Calculated properties

compound; space group; system; theory; remark; result
clean (0001) facet of Ru; -; (tert-butylimido)tris(dimethylamido)tantalum adsorbed, surface cell area 1.01 nm²; r²SCAN+rVV10; crowded by its periodic images; "change in the cell's dipole moment on adsorption (positive if its positive end points outward) 1.02 e Å; change in work function on adsorption -1.86 eV; zero-point correction to the adsorption energy -0.01 eV; harmonic entropy of adsorption (250 °C, 1 bar) -303 J/(mol K)"
Si(110), with one H on each top Si atom; -; "etch step (*Si)(*SiH)SiCl2 + HCl(g) → (*SiH)SiCl3 + *SiH (HCl breaking the Si-Si back bond; once the site has reacted with 1 HCl), 1.25 nm² cell"; HSE06-D3(BJ)//r²SCAN+rVV10; r2SCAN+rVV10 missed its lab check on barriers; "activation barrier (from the adsorbed state) 1.78 eV; transition-state energy (relative to the separated reactants) 1.52 eV; reverse barrier 3.30 eV"
the aqueous cleavage of the Si-N bond of Si(OH)2-NH in the ring Si(OH)2NH(SiH2NH)3 (a cluster model of silicon nitride) by HF2⁻; -; 3 further explicit waters, etchant at 1 mol/L, an alternative to the lowest path found, associative path; PBE0-D3(BJ)/SMD//B3LYP-D4; "this method missed its lab check; ωB97M-V's Si-N barriers are far below those from measured etch rates"; Gibbs energy barrier at 25 °C (largest rise from the reactants or any minimum reached first) 65.7 kJ/mol
beta-trisilicon tetranitride; -; Pd_Si center, μ_tot(q = -2) = 2 μB, μ_tot(q = -3) = 1 μB; HSE06 + one-dimensional multiphonon theory; "one vibration describes it poorly; from an extrapolated curve; other routes probably dominate; such values missed their lab check badly, and real capture can be far faster"; "direct multiphonon capture cross-section at 300 K (hole capture at charge -3) 9.5e-24 cm²; direct multiphonon capture cross-section at 150 K (hole capture at charge -3) 5.2e-24 cm²; direct multiphonon capture cross-section at 450 K (hole capture at charge -3) 2.6e-23 cm²; direct multiphonon capture coefficient at 300 K (hole capture at charge -3) 1.1e-16 cm³/s; activation energy of the capture cross-section near 300 K (hole capture at charge -3) 0.05 eV"
amorphous In-Zn-O with In:Zn = 1:5; -; "Zn atom (bonded to 4 O; 3.90 Å from the defect) (the higher in coupling of 2 such) at interstitial H (charge -1; as H on metal; nearest metals Zn at 1.6 Å, Zn at 1.7 Å, Zn at 2.4 Å, Zn at 2.6 Å and Zn at 3.1 Å)"; r²SCAN; "such values missed their lab check; a learned potential made the glass; usually not the lowest form at this charge"; "quadrupole coupling C_Q of ⁶⁷Zn -16.5 MHz; field-gradient asymmetry η 0.81"
interstitial hydrogen in amorphous indium zinc oxide (In:Zn = 1:3); -; 153-atom cell, configuration 4, Fermi energy at the conduction band edge, ½H2 reference; HSE06 (relaxed in HSE06); "a learned potential made the glass; not checked against measurements"; "formation energy at the most stable site (charge +1) -0.91 eV; formation energy at the most stable site (charge -1, counting only the hydride at -1) 1.05 eV"
H3PO4-assisted hydrolysis of the Si–N bond in SiH2(NH2)-NHSiH3 (a cluster model of H-rich nitride or polysilazane) in aqueous solution; -; 3 additional explicit water molecules, 1 M etchant, associative mechanism; r²SCAN-D4/SMD//B3LYP-D4; this method missed its lab check; "Gibbs energy of the third intermediate relative to the separated reactants (adduct, 25 °C) -26.5 kJ/mol; Gibbs energy of the fourth intermediate relative to the separated reactants (adduct, 25 °C) -30.7 kJ/mol; Gibbs energy of the fifth transition state relative to the separated reactants (Si-O breaks, 25 °C) -12.5 kJ/mol; Gibbs energy of the fifth intermediate relative to the separated reactants (adduct, 25 °C) -40.8 kJ/mol; Gibbs energy of the product complex relative to the separated reactants (25 °C) -52.1 kJ/mol"
gas-phase reaction AsH2(tBu) → As(tBu) + H2; -; -; r²SCAN-D4//PBE0-D3(BJ); not checked against measurements; reaction enthalpy at 298 K 161.0 kJ/mol
missing O atom near the interface of amorphous Al2O3 with amorphous InGaZn4O7; -; d_int = 0.7 Å (in a-Al2O3, from interface #1); TASK; "one site in one model; one charge is only metastable; includes a wider rearrangement of the stack; a lower structure may be missing; the same calculation in HSE06 missed its lab check"; "transition level above valence band of amorphous InGaZn4O7 (+2/+1) 3.06 eV; transition level above valence band of amorphous InGaZn4O7 (+2/0) 2.41 eV"
the reaction C2H2* → CHC* + H* on Si-terminated TaSi2(10-12); -; -; harmonic transition-state theory on rev-vdW-DF2; this method missed its lab check on barriers; "log10 of the forward rate constant in s⁻¹ (200 °C) 5.2; log10 of the forward rate constant in s⁻¹ (300 °C) 6.6; log10 of the forward rate constant in s⁻¹ (400 °C) 7.6; log10 of the backward rate constant in s⁻¹ (300 °C, per site at unit coverages) 5.0; log10 of the reaction probability per collision from the gas (300 °C) 0.0"
a free-standing (001) film of 6 cation layers cut from tetragonal (P42/nmc) ZrO2; -; indexed on a 3.6 × 3.6 × 5.2 Å cell, with 1 × (O added as a peroxide) on each face per 26 Å² cell; r²SCAN+rVV10; not checked against measurements; "mean bond length in cation layer 1 (counted from the surface, mean of both faces) 2.122 Å; mean bond length in cation layer 2 (counted from the surface, mean of both faces) 2.139 Å; mean bond length in cation layer 3 (counted from the surface, mean of both faces) 2.147 Å"
(0001) face of α-quartz (SiO2), originally adsorbate-free and capped by Si-O-Si bridges, with 3.5 × 10¹⁴ O atoms/cm² each replaced by 2 F; -; reaction O(surface) + 2 HF(g) → 2 F(surface) + H2O(g), 1.44 nm² supercell; rev-vdW-DF2//r²SCAN+rVV10; "not checked against measurements; a rebuilt layer, which a real surface needn't reach"; "mean reaction energy (from zero up to this coverage) -1.56 eV; mean reaction energy (from 2.8 per nm² up to this coverage) -2.75 eV"
an isolated pair of neutral Al and Pt atoms; -; lowest electronic state found, spin-unrestricted; scalar-relativistic r²SCAN; -; "expectation value of S² (0.25 Å apart) 0.76; expectation value of S² (0.3 Å apart) 3.75; expectation value of S² (0.35 Å apart) 3.75; expectation value of S² (0.4 Å apart) 0.76; expectation value of S² (0.45 Å apart) 0.76; expectation value of S² (0.5 Å apart) 3.76"
gaseous La(SH)⁻; -; doublet, anion of: (sulfanyl)lanthanum; ωB97X-D3(BJ); -; zero-point energy 0.205 eV
gaseous Mn(CO)2; -; name: dicarbonylmanganese; B2GP-PLYP-D3(BJ)//ωB97X-D3(BJ); "not checked against measurements; spin-contaminated; a ground state's spin is unsure"; adiabatic electron affinity 0.27 eV
amorphous SiBCN with 8 at.% H (Si28B24N54C8H10 model); -; reaction B-N + NH3 → B-NH2 + H-N of one molecule with one B-N bond, for cleavage of one 1.48 Å bond selected for a low saddle-point energy, between the attacked B (bonded to 2 N, 1 C) and the leaving N (bonded to 2 B, 1 Si, at 102° and 112° to the bond); PBE0-D3(BJ) on r²SCAN+rVV10 geometries; "not checked against measurements; the glass is a bond-switching model; this glass's gap and easiest reactions may be those of defects"; energy of the molecule beside the bond before it reacts (relative to the free gas and the empty glass) -0.59 eV
second intermediate in the aqueous cleavage of the B-N bond of B(OH)2-NHB(NH2)2 (a cluster model of boron nitride) by acid hydrolysis with H3O⁺; -; "3 further explicit waters, etchant at 1 mol/L, associative path; at this point: adduct"; ωB97M-V/SMD//B3LYP-D4; -; "B-N Wiberg bond order (bond to the leaving group) 0.52; intrinsic atomic orbital charge on the central B 0.89 e; intrinsic atomic orbital charge on the leaving N -0.74 e"
amorphous InGaZnO4; -; "Zn atom (bonded to 4 O; 3.43 Å from the defect) at an O vacancy holding one H (charge +1; as H on metal; the missing O was bonded to 1 In and 3 Zn; nearest metals Zn at 1.8 Å, Zn at 2.0 Å, In at 2.2 Å, Zn at 2.6 Å and Ga at 3.3 Å)"; LAK on r²SCAN geometries; "such values missed their lab check; a learned potential made the glass"; quadrupole coupling C_Q of ⁶⁷Zn 19.8 MHz
HI adsorbed on Ni/Si-terminated NiSi(010) (axes b < a < c); -; -; r²SCAN+rVV10//rev-vdW-DF2; the same calculation in rev-vdW-DF2 missed its lab check; adsorption energy (negative if bound) -0.47 eV
Rh2Si; Pnma; (110) surface, outer planes as cut: Rh/Rh/Rh/Si at depths of 0.0/0.2/0.6/0.8 Å, axes: 5.5 × 3.9 × 7.4 Å; optB88-vdW//rev-vdW-DF2; not checked against measurements; surface energy (at mid-range chemical potentials) 2.5 J/m2
bare W(110); -; "Al atom (in CH3Al; bonded to C, and to 4 W of the surface) of reacted AlMe3 (split into CH3Al (on W) and 2 × CH3 (on W)), coverage 0.88 per nm²"; PBEsol ΔSCF on r²SCAN+rVV10 geometries; "its lab check passed, but had no case like this; its calibration, in a metal, may not carry over; other products may be lower"; core-level Al 2p3/2 binding energy (from the Fermi level, calibrated to one measured line) 71.99 eV
interstitial B at the Σ5 (210)[001] symmetric tilt grain boundary in L12 Al3Sc; -; 1 solute atom per 1.12 nm²; RPBE; not checked against measurements; Rice-Wang change in the work of separation per solute atom (negative if embrittling) (solute left where the cleavage finds it) 0.06 eV
reaction CoCp(CO)2* → CoCp(CO)* + CO* on Co/Si-terminated CoSi(100); -; -; r²SCAN+rVV10//rev-vdW-DF2; "this method puts whole depositions too far uphill; the slab's lower magnetic state isn't used"; reaction energy (each species adsorbed separately) -1.41 eV
gas-phase reaction GaCl2(NMe2) → GaHCl2 + MeN=CH2; -; -; PBE0-D3(BJ); not checked against measurements; "reaction enthalpy at 298 K 139.6 kJ/mol; reaction entropy at 298 K and 1 bar 168 J/(mol K)"